Within MACE-MPA-0 (machine-learned potential), FeNi2Te4 (Fd-3m) is found to have a lowest ω_opt(Γ) (< 0 if imaginary) of 70.96 cm-1. Pb3Sn2Se2Te3 (I4mm) (ε_[110] = +1.5%, uniaxial) was studied in PBE, where its volume per atom equals 33.0 Å3/atom.